Calculated properties

PdCo3SiGe3 (Cm, no. 8) by SevenNet-l3i5 (machine-learned potential) => lowest optical phonon at the zone centre (negative if imaginary) 38.54 cm⁻¹
Ti2Ru (I4/mmm, no. 139) by BEEF-vdW => density of states within about 0.2 eV of the Fermi level 1.011 states/eV per atom, mean Fermi velocity 2.931 10⁵ m/s
(0001)-oriented FeCo3Ni3 surface (P63/m, no. 176), 10.0 Å film by PBEsol+DMFT => calculated band gap 0.00 eV
Ba2YOsO6 (Fm-3m, no. 225), zirconium-on-yttrium substitution, 1 in 4 by hybrid DFT (HSE06) (remark: not the ground state; doubtful) => calculated widest gap near the Fermi level 0.335 eV, net spin moment of the cell 1 μB
monoclinic EuNbO4, titanium-on-europium substitution, 1 in 4 by DFT-PBEsol => density of states within about 0.4 eV of the Fermi level 0.841 states/eV per atom, spin polarisation near the Fermi level 99.99 %, net spin moment of the cell 19 μB, largest spin moment on one atom 6.263 μB
(11-20)-oriented BaSrPtGe surface (R3m, no. 160), 11.0 Å film by r2SCAN+SOC (remark: doubtful: it includes the strain energy of another functional's geometry) => surface energy 0.61 J/m²
ordered Zr0.625Ti0.375N (P2/m, no. 10), neutral antisite zirconium on the titanium sublattice (site 2 of 3), 32-atom cell by DFT (r2SCAN) => density of states within about 0.4 eV of the Fermi level 0.362 states/eV per atom
HfZr2Rh3 (Immm, no. 71) by DFT (LDA) => density of states within about 0.2 eV of the Fermi level 0.471 states/eV per atom
1T-TaTe2 (P-3m1), sheet, 4 layers by r2SCAN+rVV10 => density of states within about 0.2 eV of the Fermi level 0.587 states/eV per atom
Hf3Zr2Se6Te4 (P3m1, no. 156), vanadium-on-zirconium substitution (site 1 of 2), 1 in 6 by r2SCAN+D3(BJ) => substitution energy 2.29 eV
BiAs5Sb2Se4Te8 (Pm, no. 6) by B1WC => calculated band gap 0.60 eV
(1 0 0)-oriented ordered Mg0.4Zn0.6S surface (Imm2, no. 44), 3.9 Å film by rMS-RPBEl => ionization potential 6.32 eV
HfAs (R3m), neutral As vacancy (site 2 of 2), 28-atom cell by WC => density of states within about 0.4 eV of the Fermi level 0.375 states/eV per atom
(1 1 0)-oriented Ag5Te2Se surface (C2/c, no. 15), 8.7 Å film by DFT (r2SCAN) => surface energy 0.14 J/m²
(1 0 0)-oriented Pd4AuIn surface (C2/m, no. 12), 16.8 Å film by vdW-DF-C09 => work function 4.63 eV
Sc3Ru2PdIn3 (P-62m, no. 189) by PET-OMAD-S (machine-learned potential) => elastic constant C44 49.09 GPa, Poisson's ratio (Hill average) 0.379, longitudinal speed of sound in a polycrystal 4.467 km/s, transverse speed of sound in a polycrystal 1.970 km/s, elastic Debye temperature 250.4 K
LaRh2GaGe (I4mm, no. 107), tin-on-gallium substitution, 1 in 5 by hybrid DFT (HSE06) => substitution energy 0.41 eV
(10-10)-oriented Ge2Si surface (P-3m1, no. 164), 13.7 Å film, hydrogen-capped by DFT-PBEsol => electron affinity 3.68 eV
Mg6Se4TeS (Cm) by SCAN (remark: doubtful: it includes the strain energy of another functional's geometry) => energy of formation -1.39 eV per atom
Ru2CoNiAl4 (I4/mmm, no. 139) by rev-vdW-DF2 => density of states within about 0.2 eV of the Fermi level 0.497 states/eV per atom
AuInSSe (Cm, no. 8) by DFT (r2SCAN) (remark: doubtful: this method may have relaxed the cell to another structure than the given one) => volume 27.0 Å³ per atom
Nb8CN4 (P4/mmm, no. 123), phosphorus-on-nitrogen substitution, 12.5% P by DFT (r2SCAN) => lattice constant a 4.426 Å, lattice constant c 8.909 Å, mean distance from the doped site to its 6 nearest neighbours 2.378 Å, change in volume per atom 4.417 %
WC-type NbN, molybdenum-on-niobium substitution, 5.56% Mo by vdW-DF-cx => density of states within about 0.4 eV of the Fermi level 0.105 states/eV per atom
MgYPd, (001)-oriented slab, about 13 Å thick (on the ordered crystal's own axes), with Yb for the outermost Y by hybrid DFT (HSE06) => work function 2.82 eV